First-principles data

PBE gives Co2FeP (I-4, No. 82) a largest site-resolved magnetic moment of 2.31 μB, a spontaneous magnetization of 0.99 T, a magnitude of the spin polarisation P at the Fermi energy of 35 % and an E(lowest non-FM order) − E(FM) of 71 meV per magnetic atom.

r²SCAN+rVV10 gives NaSbS2 (C2, No. 5) a bulk modulus B of 31 GPa, a shear modulus G of 19 GPa and an E of 47 GPa.

PBE gives Bi2MgLi4 (I2_12_12_1, No. 24) a density ρ of 4.96 g/cc, a decomposition energy ΔE_d (compound minus competing phases) of 11 meV atom⁻¹ and a cohesion energy of 2.34 eV per atom.

r²SCAN+U gives UNa3O4 (Cmmm, No. 65) a volume of 14 Å3/atom.

r²SCAN+rVV10 gives GaAgI4 (P-42c, No. 112) a volume of 38 Å3/atom.

r²SCAN+rVV10 gives Ca3CN2Te2 (C2/m, No. 12) a magnetic moment per atom of 0.0 Bohr magnetons per atom.

r2SCAN gives ZrCaF6 (P2_1/m, No. 11) (anion: F, start: crystal) a reaction energy for hydrolysis to HF of 0.87 eV per H₂O.

PBE gives V6NbHf2 (P-3m1, No. 164) a magnetic moment per atom of 0.0 Bohr magnetons per atom.

r2SCAN gives Mn4NaAsSe3 (Pmm2, No. 25) a density ρ of 3.75 g/cc and a cohesion energy of 3.54 eV per atom.

r2SCAN gives VBaKP2 (C2/m, No. 12) a largest site-resolved magnetic moment of 1.33 μB and a spontaneous magnetization of 0.00 T.

r2SCAN gives Y3LuO6 (R-3, No. 148) a volume of 15 Å3/atom.

r2SCAN gives Sn3Ni2La12 (I4/mmm, No. 139) an enthalpy of formation of -0.4 eV per atom.

r2SCAN gives TiV3C4 (Pm-3m) a shear modulus G of 221 GPa and an E of 534 GPa.

HSE06 predicts that La2GeTe (R-3m, No. 166) has a calculated energy band gap of 0.0 eV.

PBE gives PdH (Fm-3m) a magnetic moment per atom of 0.0 Bohr magnetons per atom.

r2SCAN gives Be2Co3P (P-3m1, No. 164) a volume of 9 Å3/atom.